WS3 in Pm-3m, +0.5% uniaxial strain along [111]
functional: PBEsol
remark: doubtful: the k-mesh, or the interpolation on it, may be too coarse
energy relative to the unstrained cell: 0.126 meV/atom
uniaxial stress, positive in tension: 0.345 GPa

Ga3AlSe3S in P3m1, at 4.5 GPa
functional: r2SCAN+rVV10
onset of strong absorption (10 per μm): 3.145 eV
reflectance at 589 nm: 25.67 %
refractive index at 589 nm: 3.053
extinction coefficient at 589 nm: 0.049
refractive index at 193 nm: 2.076
extinction coefficient at 193 nm: 2.419

NaInSbH in P63mc
functional: TPSSh
calculated band gap: 1.4 eV

YSbS in Pmmn, in the YAsS lattice
functional: rev-vdW-DF2
density of states within about 0.4 eV of the Fermi level: 0.091 states/eV per atom

Mg2GaO4 in I4/mmm
functional: MACE-MPA-0 (machine-learned potential)
volume: 11 Å³/atom

Sc5RuPd4 in P4/mmm
functional: SevenNet-l3i5 (machine-learned potential)
lowest optical phonon at the zone centre (negative if imaginary): 38.59 cm⁻¹

Ca2AuGe2 in C2/m
functional: BEEF-vdW
density of states within about 0.2 eV of the Fermi level: 0.306 states/eV per atom

SrB2S4 in R-3, +3% (0001) biaxial strain, out-of-plane dimension fixed
functional: r2SCAN
remark: doubtful
mean electron effective mass: 1.43 m_e

BaScGeF in P4/nmm
functional: r2SCAN
formation energy: -2.1 eV/atom

FeSnPb in Ima2
functional: mBEEF
density of states within about 0.2 eV of the Fermi level: 0.519 states/eV per atom
spin polarisation near the Fermi level: -15.03 %
largest spin moment on one atom: 2.487 μB

Zr4MnPd3 in P4/mmm
functional: BEEF-vdW
volume: 18 Å³/atom

AlSbSe in P21/m
functional: r2SCAN+D3(BJ)
density: 4.304 g/cm³
mean distance to the nearest neighbour: 2.512 Å
lattice constant a: 6.260 Å
lattice constant b: 3.911 Å
lattice constant c: 7.432 Å
β of the conventional cell: 105.1 °

Sc5AsTe4 in Immm
functional: r2SCAN+SOC
formation energy: -1.4 eV/atom

SrBi2TiO6 in R3
functional: BEEF-vdW
calculated smallest direct gap: 2.982 eV

In2Sc3BN6 in Pm
functional: MACE-MPA-0+D3(BJ) (machine-learned potential)
lowest optical phonon at the zone centre (negative if imaginary): -403.0 cm⁻¹

MgPd4Ag4 in I4/mmm
functional: r2SCAN
volume: 16 Å³/atom

Ti5Co6Ni in Immm
functional: r2SCAN
formation energy: -0.3 eV/atom

GaCoF6 in R-3, under an applied pressure of 5 GPa
functional: r2SCAN
change in volume: -8.741 %

InGa3N2As2 in R3m, under an applied pressure of 8 GPa
functional: BEEF-vdW
remark: doubtful: the cell's symmetry or starting geometry may have kept it from a lower structure
volume: 17 Å³/atom

Al5N2P2Sb in I-4m2
functional: r2SCAN
formation energy: -0.6 eV/atom

Cr4SiN3 in P63/mmc
functional: HSE06
remark: not the ground state
largest spin moment on one atom: 2.875 μB

Mo2As3 in C2/m, -0.8% biaxial strain in the (001) plane
functional: PBEsol
density of states within about 0.2 eV of the Fermi level: 0.398 states/eV per atom
energy relative to the unstrained cell: 1.939 meV/atom
mean in-plane stress, positive in tension: -2.312 GPa

MnFePd3Ni3 in C2/m
functional: TASK
density of states within about 0.2 eV of the Fermi level: 0.559 states/eV per atom
spin polarisation near the Fermi level: -56.85 %
largest spin moment on one atom: 4.084 μB

Nb2Mo5 in C2/m, ε_biax = +1.5% in the (001) plane
functional: PET-OMAD-S (machine-learned potential)
volume: 16 Å³/atom

ordered Mg0.5Hg0.5Te in Aem2
functional: r2SCAN
mean electron effective mass: 0.12 m_e

LiLuPdGe in F-43m
functional: r2SCAN
remark: without LO-TO splitting
highest zone-center phonon frequency: 347 cm-1

La2Y3ScO9 in P3m1
functional: HSE06
volume: 14 Å³/atom

V2Mo2SeTe7 in P3m1, in the W2Mo2SeTe7 lattice
functional: r2SCAN+rVV10
density of states within about 0.4 eV of the Fermi level: 0.227 states/eV per atom
spin polarisation near the Fermi level: -2.85 %
largest spin moment on one atom: 1.171 μB

TiWMn4 in P-3m1
functional: PBEsol
bulk modulus: 280 GPa

TaTiMoPd in P4mm, applied [100]–[001] shear of +1.5%
functional: PBEsol
density of states within about 0.2 eV of the Fermi level: 0.778 states/eV per atom
mean Fermi velocity: 3.482 10⁵ m/s
energy relative to the unstrained cell: 0.687 meV/atom
shear stress: 0.921 GPa

Mg2Sc3MnS8 in R-3m, at 1 GPa
functional: HSE06
largest spin moment on one atom: 4.042 μB

ordered PdSi1.5Ge0.5 in Pn-3m
functional: HSE06
density of states within about 0.4 eV of the Fermi level: 0.228 states/eV per atom